[DFT (PBE)] Li2BiNbSe6 in No. 83: density of states N(E) averaged over approximately E_F ± 0.2 eV = 0.345 states/eV per atom
[TPSS] LaYAl2O6 in No. 225 (remark: doubtful: it includes the strain energy of another functional's geometry): formation enthalpy = -3.39 eV/atom
[HSE06@PBE] CsKH6SnO6 in No. 146, +2% biaxial strain in the (0001) plane: theoretical VBM–CBM gap = 5.41 eV
[rSCAN] Sn2SiGe3 in No. 44, -1% biaxial strain in the (001) plane: density of states N(E) averaged over approximately E_F ± 0.2 eV = 0.026 states/eV per atom
[GFN1-xTB (tight binding)] SnGe in R-3m, +1% biaxial strain in the (0001) plane: strain energy per atom = 1.570 meV per atom, mean in-plane normal stress in the tension-positive convention = 0.773 GPa
[DFT (PBEsol)] Ba3ZrNb2O9 in No. 123: formation enthalpy = -3.11 eV/atom
[AM05] La6ZnInC2 in No. 123: mean atomic volume = 27.5 Å³ per atom
[r2SCAN meta-GGA] V2CSi in R-3m, on the lattice of Nb2CSi: density of states N(E) averaged over approximately E_F ± 0.2 eV = 1.032 states/eV per atom, Fermi velocity averaged over the Fermi surface = 2.923 10⁵ m/s